Calculated properties

formula	symmetry	case	theory	remark	binding energy Eb between the vacancy and the S interstitial (zero-point vibrations omitted, positive if binding is favourable) [eV]	trapping energy of interstitial sulfur at the vacancy (positive if trapping is favourable, including r2SCAN zero-point energy) [eV]
cubic NiAl (nickel monoaluminide)	Pm-3m	S trapped at a vacancy of Ni, S coordination: 8 Al + 6 Ni	r²SCAN+rVV10 on rescaled r²SCAN geometries	not checked against measurements	2.79	2.84
orthorhombic TiSi2 (titanium disilicide)	Fddd	S trapped at a vacancy of Si, S coordination: 5 Ti + 7 Si	r²SCAN+rVV10 on rescaled r²SCAN geometries	not checked against measurements	5.09	5.09